Computed values

Rb2Pd3Sb (R-3m) was studied in r²SCAN, where its mass density equals 7.34 g/cc, its energy relative to the most stable decomposition products equals 69 meV/atom, its cohesive energy equals 2.99 eV/atom and its DOS at EF equals 0.27 per eV per atom.

Within r²SCAN, CsPb4LaF12 (C2/m) is found to have a ΔEf of -3.01 eV/atom.

CsPt2P2 (I4/mmm) was studied in r²SCAN+rVV10, where its cell volume per atom equals 23.9 Å³ per atom.

Within RPBE, Y3SnC(100) (Pm-3m) (remark: on the Y2C side of (100), nearest to C and Y) is found to have a dissociative adsorption barrier of gas-phase N2 (RPBE) of 0.14 eV.

Within r²SCAN, RhSiP (Pmn21) is found to have a ΔEf of -0.57 eV/atom.

Sr2BiCuO6 (C2/m) was studied in r²SCAN, where its largest local moment equals 0.89 μB, its net magnetization equals 0.00 T, its unsigned degree of spin polarisation at EF equals 0.0 % and its energy of the lowest non-ferromagnetic order relative to the ferromagnetic state equals -80 meV per magnetic atom.

Within our DFT code (PBE, 216 sites) and PyCCE, NV⁻ in (+0.5, +0.5, 0)%-strained diamond with a back-site Si impurity and ¹³C and ²⁹Si isotope fractions of 0.5% and 10% respectively is found to have a ¹³C Fermi contact term at C1 of 126 MHz, a nuclear-spin quantum memories per color center of 0.269, a T2,Ramsey of 3.83 µs and a spin-echo coherence time of 1.95 ms.

Within r²SCAN+rVV10, cubic barium stannate is found to have an acceptor ionisation energy in the hydrogen-like model of 152.72 meV, an orbit radius of an acceptor-bound hole in the hydrogenic model of 3.0 Å, an ionisation energy of a hydrogen-like donor of 10.64 meV, a donor Bohr radius of 38.4 Å and an effective static dielectric constant seen by a point charge of 17.6.

Within HSE, thallium oxychloride (R-3m) is found to have a calculated E_gap of 1.91 eV.

Within r²SCAN+rVV10, ordered Na2Mg0.5Hg0.5F4 (P2/m) is found to have a mass density of 4.41 g/cc, an energy relative to the most stable decomposition products of 34 meV/atom and a cohesive energy of 3.88 eV/atom.

Within optB86b-vdW, Sc2AsI2 (R-3m) is found to have a ΔEf of -1.39 eV/atom.

ordered AlAs0.75P0.25 (P3m1) was studied in r²SCAN, where its net magnetization equals 0.00 μB/atom.

NdNi2As2(201) (Pnma) was studied in r²SCAN (remark: on the NdNiAs side of (201), C next to Ni, H to Nd and Ni), where its dissociative chemisorption energy of CH4 with fragments on neighbouring sites at the r²SCAN level equals 0.51 eV.

Within r²SCAN, Th3Pd5-type Y3Si5 is found to have a cell volume per atom of 19.9 Å³ per atom.

Within r²SCAN, K2GeTeO6 (R3) is found to have a ΔEf of -1.65 eV/atom.

Within VASP (PBEsol), −0.3%-strained Si with [Al] = 1 × 10¹⁴ cm⁻³ (remark: the next with an even envelope) is found to have a next-level splitting of 11.7 meV.

LiPt3P (P-62m) was studied in r²SCAN, where its ΔEf equals -0.58 eV/atom.

BaPd (Pm-3m) was studied in GGA-PBE, where its cell volume per atom equals 29.6 Å³ per atom.

tin tungstate (P2_13) was studied in r²SCAN, where its mass density equals 6.07 g/cc and its cohesive energy equals 5.74 eV/atom.

rock-salt ZrSe (Fm-3m) was studied in r²SCAN, where its net magnetization equals 0.00 μB/atom.

Within r²SCAN+rVV10, SrSnS3 (Pnma) is found to have a net magnetization of 0.00 μB/atom.

Within our DFT code (PBEsol), Si: the Si(001) surface with 3 O added, structure 284c60 is found to have an energy relative to the starting structure of -4.29 eV.

Ba2Pd2In (Immm) was studied in r²SCAN, where its ΔEf equals -0.62 eV/atom.

Within RPBE, Pd2Sb(10-11) (P-62m) is found to have a RPBE adsorption energy of H of -0.11 eV, a RPBE adsorption energy of S of -0.51 eV and a RPBE adsorption energy difference E_ads(H) − E_ads(S) of 0.41 eV.